Crystal  Space group  Case  Theory  Remark  Result
BaCoTeO5  C2/c  -  r2SCAN+U and HSE06  has imaginary modes  static dielectric constant 12
BaSn2IF5  Pmma  holes  r2SCAN with spin–orbit coupling  -  Seebeck coefficient (1e+18 cm⁻³ doping, 300 K) 526 μV K⁻¹; Seebeck coefficient (1e+19 cm⁻³ doping, 300 K) 328 μV K⁻¹; Seebeck coefficient (1e+20 cm⁻³ doping, 300 K) 136 μV K⁻¹; Seebeck coefficient (1e+21 cm⁻³ doping, 300 K) 19 μV K⁻¹
Cs2Li2TiO4  P-1  electrons  r2SCAN with spin–orbit coupling  -  Seebeck coefficient (1e+18 cm⁻³ doping, 900 K) -605 μV K⁻¹; Seebeck coefficient (1e+19 cm⁻³ doping, 900 K) -407 μV K⁻¹; Seebeck coefficient (1e+20 cm⁻³ doping, 900 K) -218 μV K⁻¹; Seebeck coefficient (1e+21 cm⁻³ doping, 900 K) -76 μV K⁻¹
CoPd₂F₉  C2  -  PBEsol+U  has imaginary modes; without LO-TO splitting  highest phonon wavenumber at q = 0 (without LO–TO splitting) 564 cm^-1
Ag₃MnS₄  I4̄2m  -  r2SCAN  -  mean on-site interatomic force constant (IFC) for Ag 53 N/m; mean on-site interatomic force constant (IFC) for Mn 241 N/m; mean on-site interatomic force constant (IFC) for S 108 N/m
CaYCuS₃  Cmcm  n-type carriers  r2SCAN with spin–orbit coupling  -  Seebeck coefficient (1e+18 cm⁻³ doping, 600 K) -568 μV K⁻¹; Seebeck coefficient (1e+19 cm⁻³ doping, 600 K) -370 μV K⁻¹; Seebeck coefficient (1e+20 cm⁻³ doping, 600 K) -182 μV K⁻¹; Seebeck coefficient (1e+21 cm⁻³ doping, 600 K) -53 μV K⁻¹
Cs₃Mo₂Br₉  P6₃/mmc  at 300 K  r2SCAN+U+rVV10  -  ω at 50% κph accumulation 23 cm^-1; ω at 90% κph accumulation 59 cm^-1
MgV₂O₂F₆  P1  -  r2SCAN+U  -  average phonon frequency of the Mg atoms 335 cm^-1; average phonon frequency of the V atoms 354 cm^-1; average phonon frequency of the O atoms 445 cm^-1; average phonon frequency of the F atoms 309 cm^-1
Fe₂MoO₄  C2/m  at 300 K  r2SCAN+U  -  median mean free path of heat-carrying phonons 92 nm; median vg of heat-carrying phonons 3.1 km/s; median relaxation time of heat-carrying phonons 23 ps
Ag₂Mn₃S₆  C2/m  at 300 K  r2SCAN  -  ω at 50% κph accumulation 113 cm^-1; ω at 90% κph accumulation 255 cm^-1
Se  C222₁  -  r2SCAN+rVV10  has imaginary modes  most negative vibrational frequency of the lattice -30 cm^-1; ω_max 297 cm^-1
BaAg2MnS4  I222  -  r2SCAN  -  vibrational free energy at 50 K 27 meV atom⁻¹; vibrational free energy at 100 K 21 meV atom⁻¹; vibrational free energy at 200 K -4 meV atom⁻¹; vibrational free energy at 298 K -39 meV atom⁻¹; vibrational free energy at 600 K -191 meV atom⁻¹; vibrational free energy at 1000 K -452 meV atom⁻¹
ordered Mg₀.₇₅Hg₀.₂₅Se  P4̄3m  n-type carriers  r2SCAN with spin–orbit coupling  -  Seebeck coefficient (1e+18 cm⁻³ doping, 300 K) -272 μV K⁻¹; Seebeck coefficient (1e+19 cm⁻³ doping, 300 K) -106 μV K⁻¹; Seebeck coefficient (1e+20 cm⁻³ doping, 300 K) -31 μV K⁻¹
beta-YF₃  -  n-type carriers  PBEsol on HSE06 bands  Along at least one direction, the mobility isn't converged; At their thermal speed the carriers would travel less than 0.5 nm between collisions, so transport in bands, which the calculation assumes, doesn't hold  conductivity effective mass along a at 300 K 16 m_0; 300 K effective mass for conductivity in the b direction 2.3 m_0; conductivity effective mass along the c axis at 300 K 2.0 m_0
Li₆GeBr₈  Fm3̄m  -  r2SCAN  -  mean on-site interatomic force constant (IFC) for Li 16 N/m; mean on-site interatomic force constant (IFC) for Ge 76 N/m; mean on-site interatomic force constant (IFC) for Br 41 N/m
SmZn₁₂  I4/mmm  -  r2SCAN  -  Sm root mean square displacement (1D RMSD) at 0 K 0.033 Å; Zn root mean square displacement (1D RMSD) at 0 K 0.048 Å
TmRh₃C  Pm3̄m  -  r2SCAN with spin–orbit coupling  The undoped crystal's own electrons and holes change the coefficient by 10 μV/K or more up to 10²⁰ per cm³ at 300 K, up to 10²¹ at 600 K and up to 10²¹ at 900 K, and the second set's often at heavier doping and lower temperature too. Those values, of which some even have their sign reversed, hang on the overlap, and on giving electrons and holes the same relaxation time. r2SCAN can close a real gap. In the DFT code and without spin-orbit coupling, HSE06 gives these bands no gap  intrinsic electrical conductivity divided by the relaxation time at 300 K 61 ×10¹⁸ per Ω m s; intrinsic electrical conductivity divided by the relaxation time at 600 K 64 ×10¹⁸ per Ω m s; intrinsic electrical conductivity divided by the relaxation time at 900 K 72 ×10¹⁸ per Ω m s
IrB  Cmcm  -  r2SCAN  -  electrical resistivity along the a axis at 300 K 8.6 μΩ·cm; electrical resistivity along the b axis at 300 K 16 μΩ·cm; ρc(300 K) 10 μΩ·cm
BeCdGe₂As₄  I4̄  at 600 K  r2SCAN  -  lattice thermal conductivity along the a axis within a single 100 nm grain 3.5 W/mK; lattice thermal conductivity κL of an individual 100 nm crystallite along the b axis 3.5 W/mK; single-grain lattice thermal conductivity κl (c axis, 100 nm grain) 2.6 W/mK
CuVO(SeO3)2  P21/c  -  HSE06  -  high-frequency dielectric constant 3.72; refraction index 1.93; n_max − n_min 0.205; reflectance R (hν < Eg) 0.101; αe 16.3 Å³ per formula unit
SnTe  R3m  at 300 K  r2SCAN+rVV10  These force constants put the top of the spectrum at 143 cm⁻¹, where frozen waves give 133, so the fit is doubtful  upper cut-off frequency enclosing 50% of the integrated spectral thermal conductivity κ(ω) for 100 nm grains 58 cm^-1; upper cut-off frequency enclosing 90% of the integrated spectral thermal conductivity κ(ω) for 100 nm grains 100 cm^-1
NaC₂O₃N₂H₃  P2₁/m  -  r2SCAN  -  highest polar longitudinal optical phonon frequency 3260 cm^-1
Mg₂PN₃  Cmc2₁  -  r2SCAN  signs depend on the cell's orientation  electrooptic constant r33 -1.38 pm/V; electrooptic constant r13 0.21 pm/V; electrooptic constant r42 -0.21 pm/V; electrooptic constant r23 0.11 pm/V; electrooptic constant r51 0.04 pm/V
CsHSeO4  P21/c  -  r2SCAN  -  square root of the a-axis mean-square displacement of Cs at 298 K 0.158 Å; rms vibrational amplitude of Cs in the b direction at 298 K 0.169 Å; u_rms,∥c(Cs, 298 K) 0.171 Å; square root of the a-axis mean-square displacement of H at 298 K 0.192 Å; rms vibrational amplitude of H in the b direction at 298 K 0.216 Å; u_rms,∥c(H, 298 K) 0.197 Å